Computed values

[r²SCAN] ZrNi2Sn in Fm-3m: calculated band gap = 0.00 eV [experimental value: band gap 0 eV (Heusler, a metal, no gap)]
[HSE06+D3] C6F8O4 in P-1, uniaxially strained by -1.5% along [100]: calculated band gap = 4.39 eV